{"compound": "SrMg2CrN4", "space_group": "Pmn2_1", "system": "O_N (site 1 of 3), 1 in 16", "method": "r2SCAN meta-GGA", "remark": "doubtful", "computed widest band gap in the vicinity of the Fermi level [eV]": 1.233}
{"compound": "GaAlS3", "space_group": "R32", "system": "neutral Al_Ga, 40-atom cell", "method": "HSE12", "computed widest band gap in the vicinity of the Fermi level [eV]": 2.760, "computed HOMO-LUMO gap [eV]": 2.760}
{"compound": "Li9NS3", "space_group": "Pm-3m", "system": "Cd_Li (8-fold site), 1 in 36", "method": "DFT (PBEsol)", "computed widest band gap in the vicinity of the Fermi level [eV]": 1.991, "computed HOMO-LUMO gap [eV]": 0.153}
{"compound": "Al2Ti2GeO9", "space_group": "C2/m", "method": "AK13", "computed widest band gap in the vicinity of the Fermi level [eV]": 2.589, "computed HOMO-LUMO gap [eV]": 2.589}
{"compound": "Ga2Al3P5", "space_group": "C2", "system": "Cd_Al (site 2 of 2), 1 in 9", "method": "HSE06 hybrid DFT", "computed widest band gap in the vicinity of the Fermi level [eV]": 2.138, "computed HOMO-LUMO gap [eV]": 0.000}
{"compound": "Rb5AgSb2", "space_group": "R-3m", "system": "neutral Ag vacancy, 32-atom cell", "method": "DFT-LDA", "computed widest band gap in the vicinity of the Fermi level [eV]": 0.231, "computed HOMO-LUMO gap [eV]": 0.000}
{"compound": "hexagonal YGaO3", "space_group": "P63cm", "method": "DFT-LDA", "computed widest band gap in the vicinity of the Fermi level [eV]": 3.025, "computed HOMO-LUMO gap [eV]": 3.025}
{"compound": "In4Ga2AlP7", "space_group": "R3m", "system": "Mg_In (site 3 of 4), 1 in 12", "method": "HSE06 hybrid DFT", "computed widest band gap in the vicinity of the Fermi level [eV]": 1.484, "computed HOMO-LUMO gap [eV]": 0.000}
{"compound": "Ge9Si5", "space_group": "Cm", "system": "neutral Si_i, 42-atom cell", "method": "HSE06 hybrid DFT", "computed widest band gap in the vicinity of the Fermi level [eV]": 0.917, "computed HOMO-LUMO gap [eV]": 0.000}
{"compound": "triclinic CaGe2O5", "system": "Ba_Ca, 1 in 4", "method": "HSE06 hybrid DFT", "computed widest band gap in the vicinity of the Fermi level [eV]": 4.373, "computed HOMO-LUMO gap [eV]": 4.373}
{"compound": "SrAg6F8", "space_group": "R-3", "method": "HSE06 hybrid DFT", "computed widest band gap in the vicinity of the Fermi level [eV]": 2.301, "computed HOMO-LUMO gap [eV]": 2.301}
{"compound": "murdochite-type Mg6MnO8", "method": "DD-RSH-CAM", "computed widest band gap in the vicinity of the Fermi level [eV]": 5.752, "computed HOMO-LUMO gap [eV]": 5.752, "max. atomic spin moment ms [Bohr magnetons]": 3.032}